Computed values

Task: estimate the optPBE-vdW result for a Vac_{Pt}^× center (14-fold site) in Sc4Pt3Ag [R-3m, #166] (32-atom supercell).
Answer: density of states within about 0.4 eV of the Fermi energy 0.760 states/eV per atom

Task: estimate the LDA result for a La_{Pu} center in plutonium monobismuthide (PuBi) [Fm-3m, #225] (1/16 substitution).
Answer: density of states within about 0.4 eV of the Fermi energy 3.813 states/eV per atom, spin polarization ratio near the Fermi energy 92.73 %, cell spin magnetic moment 75.95 Bohr magnetons and largest on-site spin moment 4.934 Bohr magnetons